Calculated properties

Compound	Symmetry	System	Functional	Remark	Result
amorphous In-Ga-Zn oxide (In:Ga:Zn = 5:1:6)	-	Ga atom (bonded to 4 O; 2.79 Å from the defect) at interstitial H (charge -1; as a hydroxyl; nearest metals Zn at 2.6 Å, In at 2.7 Å, Ga at 2.8 Å, Zn at 2.8 Å and In at 2.8 Å)	HSE06 on r2SCAN geometries	such values missed their lab check; a learned potential made the glass; it may ionize in a larger cell; metals trap two of the electrons, and in HSE06 such forms are almost never as stable as charge +1	NQCC C_Q for Ga-71 -6.0 MHz
gas-phase oxidative addition NbHCp2 + SiH2Cl2 → NbH2(SiHCl2)Cp2	-	-	ωB97X-D3(BJ)	-	ΔS_rxn at 298 K and 1 bar -201.0 J/(mol K); ΔZPE_rxn 12.1 kJ/mol
product complex of the gas-phase protolysis InCp + CH3SH → In(CH3S) + CpH	-	singlet state	ωB97X-D3(BJ)	-	ΔS with respect to the free reactants at 298 K and 1 bar -122.2 J/(mol K); Hirshfeld charge of the first reactant fragment 0.23 e
substitutional Mg on the Ni site at the Σ3 (111)[1-10] symmetric tilt grain boundary of CsCl-type NiAl	-	area per solute atom of 0.57 nm²	r²SCAN	not checked against measurements; the fracture surfaces are metastable	ΔW_sep per solute atom (Rice-Wang), solute at the most stable site of either fracture surface, negative for embrittlement -1.92 eV; Δ(2γ_int), solute at its most stable site on either fracture surface -0.54 J/m^2; surface binding energy of the solute with respect to a substitutional site in bulk NiAl, most stable site on either fracture surface, negative for binding -2.24 eV
(C_O + H) near the a-SiO2/a-InGaZnO4 interface (model 2)	-	a-InGaZnO4 side of interface 2, d = 3.4 Å	r²SCAN	one site in one model; a metastable level in HSE06; the glass itself may hold the carrier; the same calculation in HSE06 missed its lab check	E_t − E_v (0/-1), a-InGaZnO4 1.11 eV
bond cleavage in CH3OH* to yield CH2OH* and H* on Ir(211) with an acetylacetonate adlayer of 1.6 ligands nm⁻²	-	1.82 nm² cell, acac: acetylacetonate	r2SCAN+rVV10//rev-vdW-DF2	the same calculation in rev-vdW-DF2 missed its lab check on clean surfaces' barriers; the layer has a lower arrangement that the search missed; the layer rearranges into a higher form than its reference, and a lower one may exist; the search may have missed a lower arrangement of the layer; any barrier to entering the layer is left out	energy of the activated complex relative to the reactant in the gas phase -0.59 eV
amorphous Ga2O3 (a-Ga2O3)	-	O atom (bonded to 3 Ga; 2.75 Å from the defect) at an O vacancy (charge +2; the missing O was bonded to 3 Ga; nearest metals Ga at 1.8 Å, Ga at 2.5 Å, Ga at 2.5 Å, Ga at 2.5 Å and Ga at 3.1 Å)	LAK on r2SCAN geometries	such values missed their lab check; a learned potential made the glass; includes a lasting rearrangement of the glass	C_Q(¹⁷O) 5.60 MHz
unsupported 6-cation-layer slab model of the rutile (P42/mnm) TiO2 (110) surface	-	2×1 in-plane supercell, bare slab, 2 La replacing Ti plus 1 O vacancy in a 38 Å² cell, dopants in the topmost cation layer	one-shot HSE06 on r2SCAN+rVV10 orbitals and geometries	not checked against measurements; the k-mesh can miss a band edge	dopant-side surface ionization potential 8.11 eV; ionisation potential of the surface furthest from the dopants 8.33 eV
the aqueous cleavage of the Si-Si bond of Si(OH)3-Si(OH)3 (a cluster model of silicon) by water	-	3 further explicit waters, in pure water, associative path	LC-ωPBE-D3(BJ)/SMD//B3LYP-D4	this method missed its lab check; in ωB97M-V/SMD it lies below a neighboring minimum, so is no barrier from that side	free energy of TS1 with respect to the isolated reactants at 25 °C (Si–O formation with 2 H transfers) 82.2 kJ/mol
corundum (alumina)	-	zirconium atom occupying an aluminum lattice site neighboring a zirconium atom occupying an aluminum lattice site, most stable geometry for each charge state	HSE06	not checked against measurements	trace of the relaxation volume tensor for q = -1, E_F at the VBM 26.3 Å^3; Ω_rel for q = -1 with E_F at the conduction-band minimum 18.1 Å^3
two-H O-vacancy complex in a-InGaZnO4 cooled at 3×10¹² K s⁻¹	-	-	HISS	a learned potential made the glass; not checked against measurements; in r2SCAN it would probably ionise first at some sites	SD across sites of the minimum activation barrier for one-step recombination of two metal-bound H into H2 (charge state 0) 0.39 eV
Gd-doped polar orthorhombic HfO2 (Pca2₁) with Gd on 6.25% of cation sites and charge-compensating vacancies on 1.56% of O sites	-	epitaxial constraint: polar phase (001), biaxial strain +3%, orientation of lowest energy for this phase, 1 SQS, Hf30Gd2O63	r²SCAN	not checked against measurements; 4f levels left out	calculated band gap (counting any defect levels) 4.08 eV
O-site F in amorphous In-Zn mixed oxide ([In]:[Zn] = 1:3)	-	in place of an O atom that was bonded to four Zn atoms at 1.96, 1.96, 2.00 and 2.05 Å	HSE06	a learned potential made the glass; not checked against measurements; one site in one model	Fermi level, counted upwards from the conduction band minimum, at which the ion takes two electrons and parts into a neutral O vacancy and a distant ion (charge +1) 1.02 eV
amorphous indium-zinc oxide (1:5 In:Zn)	-	Zn atom (bonded to 4 O; 3.43 Å from the defect) at an O vacancy holding one H (charge -1; as H on metal; the missing O was bonded to 2 In and 2 Zn; nearest metals Zn at 1.8 Å, In at 2.3 Å, In at 2.4 Å, Zn at 2.7 Å and Zn at 3.6 Å)	r²SCAN	not checked against measurements; a learned potential made the glass; it may ionize in a larger cell; metals trap two of the electrons, and in HSE06 such forms are almost never as stable as charge +1; without the cell's charged background, about 0.2 eV higher per unit of positive charge; with the core hole its sign may differ	initial-state Zn 1s core-level binding energy shift relative to the Zn average in the defect-free film -0.18 eV; Zn 1s BE shift (initial state only, same atom, defective minus pristine) 0.01 eV
wurtzite gallium nitride	P63mc	gallium vacancy defect neighboring a manganese atom occupying a gallium lattice site, charge 0, spin 5/2, about Cs symmetry, nucleus: Ga with 4 N at 1.92 to 1.95 Å, 5.54 Å from the atom with the most spin, mean of 2 alike	DD-PBE0 on HSE06 geometries	may be spin-contaminated; the isotropic part lacks core polarization	⁶⁹Ga isotropic hyperfine coupling -19.4 MHz; anisotropic part (A∥ − a_iso)/2 of the ⁶⁹Ga hyperfine interaction -0.20 MHz
gaseous NH2Cl	-	name: chloroamine	binary-encounter-Bethe (BEB) theory on G0W0 levels//ωB97X-D3(BJ)	not checked against measurements	energy of the electron-impact ionisation cross-section maximum 74 eV
ordered Hf0.5Zr0.5O2	Pc	sulfur atom occupying an oxygen lattice site, polar orthorhombic phase, Hf and Zr in alternate (001) planes, charge +3, spin 1/2, on the O site with 2 Hf and 1 Zr at a mean 2.11 Å, about C1 symmetry, nucleus: S with 1 O at 1.64 Å, 1 Zr at 2.46 Å and 3 Hf at 2.51 to 3.03 Å, part of the defect and with the most spin	HSE06	this charge is never the stable one	³³S quadrupolar coupling constant C_Q 48.5 MHz; electric field gradient asymmetry parameter 0.72; spin density integrated over the atom's Voronoi cell 0.444 electrons; local s-channel spin population (PAW-sphere projection) 0.027 electrons; net p-electron spin within the atom's projector augmented-wave sphere 0.270 electrons; d-orbital spin population in the atom's PAW sphere 0.019 electrons
gaseous AuCl(CNMe)	-	name: chloro(methyl isocyanide)gold	G0W0@ωB97X-D3(BJ)//ωB97X-D3(BJ)	not checked against measurements	ionization energy of occupied level 7, counted from the highest, degenerate levels grouped 16.9 eV; ionization energy of occupied level 8, counted from the highest, degenerate levels grouped 17.6 eV; ionization energy of occupied level 9, counted from the highest, degenerate levels grouped 19.8 eV; ionization energy of occupied level 10, counted from the highest, degenerate levels grouped 23.1 eV; ionization energy of occupied level 11, counted from the highest, degenerate levels grouped 26.2 eV; ionization energy of occupied level 12, counted from the highest, degenerate levels grouped 31.4 eV
the reaction Mo((CH3)3CN)2(N(CH3)2)2* → Mo((CH3)3CN)(N(CH3)2)2* + (CH3)3CN* on Si-terminated tetragonal MoSi2(112) precovered with 4.8 CH3 per nm²	-	1.65 nm² cell	harmonic transition-state theory on RPBE//rev-vdW-DF2	the surface itself rearranges; the layer rearranges into a higher form than its reference, and a lower one may exist; getting through the layer probably has a higher barrier; no saddle, and the path may rise further; may be too fast, as any rise to the separated fragments isn't counted; the reactant is unbound in this method, so this means little	200 °C forward rate constant, log10(k/s⁻¹) -81.3; 300 °C forward rate constant, log10(k/s⁻¹) -66.1; 400 °C forward rate constant, log10(k/s⁻¹) -55.4
niobium nitride (NbN)	P-6m2	manganese diffusion via vacancies, substitutional on the N site, paired with V_N	RPBE on r2SCAN geometries	not checked against measurements; an upper bound; a lower path may be missing; activation energies built on it missed their lab check	migration energy in the (001) plane 3.03 eV; upper limit on the migration energy for diffusion in all three dimensions 4.58 eV; energy of the highest solute–vacancy exchange transition state above the lowest-energy solute–vacancy pair 2.22 eV
α-cristobalite SiO2(101) slab bearing 4.9 single silanols (≡Si-OH) per square nanometer of surface	-	band of the O-H stretch of hydrogen-bonded OH bonded to Si (one mode per cell) at the reacting site after the step Hf-O-H* + TiCl4 → Hf-O-TiCl3* + HCl (earlier: HfCl4 binds at O-H and loses Cl as HCl, then H2O replaces the grafted group's Cl with OH, releasing HCl (three times)), cell area 1.6 nm²	r2SCAN+rVV10	not checked against measurements; the product may have lower forms	out-of-plane IR intensity per cell 140 km/mol
ditantalum nitride (Ta2N)	P-3m1	unsupported 3.92-nm-thick nanosheet with (0001) faces, made, 24 atomic planes, both surfaces ending in Ta 1.26 Å above the adjacent N plane as cut	PBEsol on rescaled r2SCAN geometries	not checked against measurements	formation energy per atom relative to the parent bulk crystal at 0 K 0.135 eV per atom; excess energy per unit nominal surface area at 0 K 3.20 J/m^2
α-AlF3(01-12) with one added AlF3 unit	-	reaction Al(NH2)3* → Al(NH2)3(g) at the added Al atom (originally bonded to 5 F), 1.92 nm² cell	rev-vdW-DF2//r2SCAN+rVV10	not checked against measurements	desorption energy (E_des) of the etch product 4.56 eV
amorphous indium-zinc oxide (1:1 In:Zn)	-	In atom (bonded to 6 O at 2.07 to 2.31 Å), defect-free quenched configuration #6	r²SCAN	such values missed their lab check, which had only other elements; a learned potential made the glass	QCC C_Q for In-115 -215 MHz; quadrupolar asymmetry parameter η_Q 0.56